Calculated properties

r²SCAN run on tetragonal In4NAs2Sb (No. 82) finished: lowest Γ-point phonon frequency excluding acoustic modes (imaginary reported as negative) = 52.84 cm-1